Crystal & Symmetry & Case & Theory & Remark & Result \\
\hline
MnTaGe(10$\bar{1}$0) slab & P$\bar{6}$2m & film thickness 11.1 Å & HSE & - & electronic DOS in a window of about ±0.2 eV centered on the Fermi energy 0.275 states/eV per atom; spin polarization near the Fermi level 13.34 %; maximum atom-resolved spin moment 3.833 μB \\
Mo$_{5}$V$_{4}$(1 1 0) slab & C2/m & film thickness 11.2 Å & r²SCAN & - & electronic DOS in a window of about ±0.2 eV centered on the Fermi energy 0.812 states/eV per atom \\
Co$_{2}$SrSb$_{2}$(1 0 1) slab & I4/mmm & film thickness 4.0 Å & r2SCAN+rVV10 & - & electronic DOS in a window of about ±0.2 eV centered on the Fermi energy 0.747 states/eV per atom; spin polarization near the Fermi level -62.36 %; maximum atom-resolved spin moment 1.833 μB \\
Sc$_{5}$YS$_{6}$(0 1 0) slab & C2/m & film thickness 16.5 Å & HSE & - & electronic DOS in a window of about ±0.2 eV centered on the Fermi energy 0.340 states/eV per atom \\
CuZrLa(1 0 0) slab & Cmcm & film thickness 10.1 Å & r²SCAN & - & electronic DOS in a window of about ±0.2 eV centered on the Fermi energy 1.066 states/eV per atom \\
Al$_{2}$Co$_{3}$Ti$_{5}$(1 1 0) slab & P4/mmm & film thickness 8.1 Å & r²SCAN & doubtful & electronic DOS in a window of about ±0.2 eV centered on the Fermi energy 0.704 states/eV per atom; spin polarization near the Fermi level 23.49 %; maximum atom-resolved spin moment 1.461 μB \\
HfTaAu & P4/nmm & (100) surface, 10.3 Å film & r²SCAN & - & electronic DOS in a window of about ±0.2 eV centered on the Fermi energy 0.787 states/eV per atom \\
CrV(0 1 0) slab & Imma & film thickness 8.1 Å & GGA-PBEsol & - & electronic DOS in a window of about ±0.2 eV centered on the Fermi energy 1.034 states/eV per atom \\